Compound & Symmetry & System & lab value & Theory & Remark & Result \\
\hline
La$_2$Ag$_4$ZnGa$_3$ & P$\bar{4}$m2 & neutral gallium-on-silver antisite (site 1 of 3), 30-atom simulation cell, with respect to the elemental phases & - & SevenNet-0 (machine-learned potential) & - & defect formation energy -0.44 eV \\
MgTiIrRh & F$\bar{4}$3m & neutral magnesium-on-iridium antisite, 32-atom supercell & - & TM & - & density of electronic states g(E) within roughly 0.4 eV on either side of the Fermi level 0.299 states/eV per atom \\
Ti2NbC & - & (100) film, about 10 Å thick (on the ordered crystal's own axes), with Al for the outermost Ti & - & HSE12s & - & calculated band-gap energy 0.00 eV \\
SrCaU2O8 & P2/m & neutral O vacancy (site 3 of 4), 24-atom cell & - & PBEsol & - & largest host-atom relaxation distance 2.478 angstrom \\
Ti$_5$Hf$_2$C$_2$N$_5$ & P$\bar{1}$ & oxygen substitutional on nitrogen (next to 6 Ti), sublattice concentration 1/10 & - & PBEsol & - & density of electronic states g(E) within roughly 0.4 eV on either side of the Fermi level 0.338 states/eV per atom \\
ZrIr3B4 & P63/m & Hf substituting for Zr, 16.7% Hf & - & HSE06 & - & density of electronic states g(E) within roughly 0.4 eV on either side of the Fermi level 0.208 states/eV per atom \\
Ta2W5Mo & Pbam & neutral W vacancy (site 2 of 3), 32-atom cell, from the pure elements & - & PBEsol & - & defect formation energy 4.83 eV \\
CaRu$_2$O$_6$ & P$\bar{3}$1m & - & - & PBEsol & - & calculated band-gap energy 0.00 eV \\
Mg$_2$Cr$_3$GaS$_8$ & R$\bar{3}$m & neutral magnesium vacancy, 28-atom simulation cell, with respect to the elemental phases & - & HSE06 & not the ground state; doubtful: it includes the strain energy of another functional's geometry & defect formation energy 5.27 eV \\
YCu4AlGa & I-4m2 & - & - & r²SCAN & - & density of electronic states g(E) within roughly 0.4 eV on either side of the Fermi level 0.330 states/eV per atom; energy of mixing ΔE$_{mix}$ (reference states: YCu$_4$Al$_2$ and YCu$_4$Ga$_2$, both in space group I4/mmm) -6.255 meV per atom \\
Pt4Pd5Zn4 & - & (110) film, about 14 Å thick (on the ordered crystal's own axes), with Ni for the outermost Pt & - & HISS & doubtful & maximum site-projected spin moment 1.005 Bohr magnetons \\
Li$_6$LaCeBi$_4$ & C2/m & - & - & HSE06 & - & maximum site-projected spin moment 1.013 Bohr magnetons \\
BeS & P-3m1 & - & BeS (cubic, F-43m): density = 2.36 g/cm³ (298 K) & HSE06+D3 & - & a-axis length 3.442 angstrom; c-axis lattice parameter 6.140 angstrom; ρ$_{calc}$ 2.165 g cm⁻³; average distance from each atom to its closest neighbor 2.075 angstrom; mean interatomic distance between sulfur and its 4 nearest neighbouring atoms 2.102 angstrom \\
In$_2$Ga$_3$AlSb$_6$ & P$\bar{4}$m2 & - & - & r²SCAN & - & ΔE$_f$ -0.22 eV per atom \\
TiMnCu$_4$Ga$_2$ & P4/mmm & tantalum substitutional on titanium, sublattice concentration 1/4 & - & BEEF-vdW & doubtful: it includes the strain energy of another functional's geometry & energy of substitution 1.09 eV \\
NbTi$_3$O$_8$ & Cm & neutral oxygen vacancy (site 6 of 8), 36-atom simulation cell, with respect to the elemental phases & - & r²SCAN+D3(BJ)-ATM & - & defect formation energy 5.81 eV \\